DFT results

clinopyroxene NaMnGe$_{2}$O$_{6}$, substitutional nitrogen on the oxygen site (4-fold site), 4.17% N doping
functional: BLYP
total magnetic moment per cell: 15 μB
largest on-site spin moment: 3.606 μB

chalcopyrite silver gallium sulfide, substitutional platinum on the silver site, 12.5% Pt doping
functional: DFT-r2SCAN
total magnetic moment per cell: 0.998 μB
largest on-site spin moment: 0.534 μB

tetragonal SrCu$_{2}$SiS$_{4}$ in I$\bar{4}$2m, substitutional indium on the silicon site, 1 out of 4
functional: r2SCAN+D3(BJ)-ATM
remark: doubtful
total magnetic moment per cell: 0.903 μB

rhombohedral gallium(II) sulfide in R$\bar{3}$m, substitutional titanium on the gallium site, 7.14% Ti doping
functional: rVV10
total magnetic moment per cell: 1 μB
largest on-site spin moment: 0.711 μB

YAG garnet, substitutional hafnium on the yttrium site, 1 out of 12
functional: DFT-PBEsol
remark: doubtful: the moment doesn't fit the electron count, so bands are partly filled on this k-mesh
total magnetic moment per cell: 0.890 μB
largest on-site spin moment: 0.252 μB

trigonal Sn$_{3}$S$_{2}$Se$_{4}$ in P$\bar{3}$m1, substitutional phosphorus on the sulfur site, 1 out of 8
functional: r2SCAN+D3(BJ)
total magnetic moment per cell: 1 μB
largest on-site spin moment: 0.275 μB

rhombohedral CoOsF$_{6}$ in R$\bar{3}$, substitutional zinc on the cobalt site, 1 out of 4
functional: DFT-r2SCAN
remark: doubtful: two programs disagree under PBEsol
total magnetic moment per cell: 17 μB

orthorhombic UMnO$_{4}$ in Imma, neutral missing manganese atom, supercell size: 24 atoms
functional: DFT-r2SCAN
total magnetic moment per cell: 13 μB
largest on-site spin moment: 4.123 μB